First-principles data

| formula | space group | case | functional | remark | result |
|---|---|---|---|---|---|
| VOF3 (vanadium oxytrifluoride) | #30 | biaxially strained by +1.5% in the (100) plane, cell otherwise fixed | PBE | doubtful | mean electron effective mass 5.44 m_e |
| yttrium scandium indium nitride YSc2InN4 | #25 | biaxially strained by +2.4% in the (001) plane, cell otherwise fixed | PBE | - | mean distance to the nearest neighbour 2.314 Å; shortest distance from In to its first shell of neighbours 2.385 Å; longest distance from In to its first shell of neighbours 2.460 Å |